| Crystal | Symmetry | System | Functional | Remark | Result |
|---|---|---|---|---|---|
| tetragonal Pb2TeSe | P4/mmm, tetragonal | - | DFT-PBE | - | crystal density 7.845 g cm⁻³; mean nearest-neighbor separation 3.202 Å; avg. distance from Te to its 6 NNs 3.203 Å; avg. distance from Se to its 6 NNs 3.203 Å |
| hexagonal CuCaP | P63/mmc, hexagonal | lead dopant on a copper site, 1 in 8 | DFT (LDA) | - | density of states N(E) averaged over approximately E_F ± 0.4 eV 0.278 states/eV per atom |
| rhombohedral AlGaP2 | R3m, rhombohedral | neutral aluminum monovacancy, 28-atom cell, from the pure elements | DFT-r2SCAN | - | formation energy E_f 3.40 eV |
| orthorhombic Pb7La3 | Cmmm, orthorhombic | - | DFT-PBEsol | - | calculated band-gap energy 0.00 eV |
| natrite (Na2CO3) | - | boron dopant on a carbon site, 1 in 8 | DFT-PBE | - | cell parameter a 8.980 Å; lattice parameter b 5.352 Å; cell length c 6.158 Å; average bond length at the dopant site (3 nearest neighbors) 1.368 Å; change in cell volume per atom 0.546 % |
| cubic Laves phase Zn2Hf | - | titanium dopant on a hafnium site, 1 in 8 | DFT-PBEsol | doubtful | density of states N(E) averaged over approximately E_F ± 0.4 eV 0.905 states/eV per atom |
| As4S4TeSe | Imm2 | - | r2SCAN+D3(BJ) | - | formation energy from the elements -0.02 eV per atom |
| TiNbSi4 | F222 | (110) surface, 4.1 Å film | DFT-PBE | - | workfunction 3.88 eV |